Computed values

PBE0-D3(BJ)/SMD//B3LYP-D4 run on Si–C bond scission in SiF₃-CH₃, a molecular model of low-k organosilicate glass, via acidic hydrolysis with H₃O⁺ in water, 1 further explicit water, etchant at 1 mol/L, associative path (remark: this method missed its lab check; with so few waters the separated reactants lie too high, so the etchant seems too reactive) finished: largest free energy barrier at 25 °C measured from the reactants or any preceding minimum = 201.3 kJ/mol, log₁₀(k_TST/s⁻¹) per bond (25 °C, [etchant] = 1 M) = -22.5
DFT-LDA run on rutile TiO2 with 2 La for Ti and 1 O vacancy in 8 formula units, lowest arrangement found, (110) film at 0% biaxial strain, space group P1, the ideal rutile cell's axes a ≤ b (remark: the same calculation in PBEsol on the r2SCAN+rVV10 structure missed its lab check; the rutile cell is partly reconstructed; for one orientation of the dopants) finished: ε_∞ along a = 5.01, optical dielectric constant along the b axis = 5.13, ε_∞ (E ∥ c) = 5.51
rev-vdW-DF2 run on reaction Ti(CH3CH(CH3)O)* → Ti* + CH3CH(CH3)O* on Si-terminated C49-TiSi2(021) (axes a < c < b) (remark: the saddle has no imaginary mode on a rigid slab) finished: transition-state Ti–O bond length for the bond being broken = 2.71 angstrom, q_Bader(ads) at the TS = 0.22 e, ZPE correction to E_a,fwd = -0.04 eV
optB88-vdW//rev-vdW-DF2 run on NH₂* decomposition to NH* + H* over Mo/N-terminated β-Mo₂N(001) (remark: not checked against measurements) finished: energy change of the surface reaction, each species adsorbed on its own = -0.21 eV